Calculated properties

HSE06 run on hexagonal HfPo in No. 194 finished: min. optical phonon freq. at Γ (imag. as negative) = 74.33 cm-1
PBEsol run on Mg4IrAuIn2 in P-6m2 finished: min. optical phonon freq. at Γ (imag. as negative) = 29.92 cm-1
HSE06 run on monoclinic Li2SnGeSe4 in No. 8 finished: effective mass of electrons = 0.32 m_e
vdW-DF2 run on trigonal GaSF in No. 156, at p = 2 GPa finished: hole conductivity effective mass (directional harmonic mean) = 1.686 m_e
PBEsol run on trigonal YLuIn2O6 in No. 164 (remark: doubtful) finished: hole conductivity effective mass (directional harmonic mean) = 1.317 m_e
MVS run on orthorhombic TaW3Mo4Ru4Pt4 in No. 71 finished: electronic density of states near the Fermi level (within about 0.4 eV) = 0.614 states/eV per atom
SevenNet-0 (machine-learned potential) run on orthorhombic Rb2PdF3Cl in No. 38 finished: Voigt–Reuss–Hill shear modulus = 8.70 GPa, aggregate Young's modulus Y (VRH) = 21.89 GPa, Poisson's ratio from the Hill-averaged bulk and shear moduli = 0.258, longitudinal wave speed cL in a polycrystal = 2.698 km/s, polycrystalline transverse sound velocity = 1.541 km/s, Debye temperature ΘD from the average sound velocity = 176.9 K
PBEsol run on rhombohedral LuGaB2O6 in No. 148, (0001) biaxial strain, ε = -1.5% finished: hole conductivity effective mass (directional harmonic mean) = 1.699 m_e, strain energy per atom = 5.557 meV atom⁻¹, mean in-plane stress σ∥ (positive = tensile) = -5.772 GPa
GLLB-SC run on orthorhombic BaPb2Te2Se in No. 71 (remark: doubtful) finished: hole conductivity effective mass (directional harmonic mean) = 0.269 m_e
HSE06 run on Zr2NbMn2 in Immm finished: Debye temperature ΘD from the average sound velocity = 323.4 K
PBEsol run on tetragonal Fe5Co2Ni in No. 139, (001) biaxial strain, ε = +1% finished: cell volume per atom = 11.1 Å3/atom
LDA run on Cs6RbKAg4P4 in Cm finished: hole conductivity effective mass (directional harmonic mean) = 1.329 m_e
r²SCAN run on rhombohedral K2CdSnI6 in No. 146 finished: K0 = 19 GPa
HSE06 run on orthorhombic ZnCd7SeTe7 in No. 25 finished: unit-cell parameter a = 4.563 Å, lattice constant b = 9.162 Å, c-axis lattice parameter = 12.91 Å, density = 5.615 g/cm^3, average nearest-neighbor distance = 2.763 Å
PBEsol run on trigonal Li14Mn2O9 in No. 147 finished: largest atomic spin magnetic moment = 3.784 μ_B
PBEsol+U run on orthorhombic FeZn3O4 in No. 38, parallel magnetic moments finished: cell volume per atom = 11.1 Å3/atom
BEEF-vdW run on fcc copper finished: K0 = 122 GPa; vs observed: bulk modulus 140 GPa (fcc)
LDA run on trigonal Hf2Sn3S2Se8 in No. 156, (0001) biaxial strain, ε = +1.5% finished: calculated smallest direct gap = 0.979 eV
HSE06 run on monoclinic indium orthoniobate in No. 13, [100] axis strained uniaxially by -0.8% finished: calculated smallest direct gap = 4.942 eV
rev-vdW-DF2 run on trigonal GeP4S7 in No. 164 finished: cell volume per atom = 18.3 Å3/atom
rev-vdW-DF2 run on hexagonal LuNi3Si2 in No. 191, (0001) biaxial strain, ε = +1.5% finished: electronic density of states near the Fermi level (within about 0.2 eV) = 0.642 states/eV per atom
PBEsol run on rhombohedral thorium nitride fluoride in No. 166 finished: cell volume per atom = 15.3 Å3/atom
HSE06 run on tetragonal ZnZr4In5 in No. 123 finished: electronic density of states near the Fermi level (within about 0.2 eV) = 0.434 states/eV per atom
MS2 run on tetragonal SrRu2Ga2 in No. 139 finished: cell volume per atom = 18.9 Å3/atom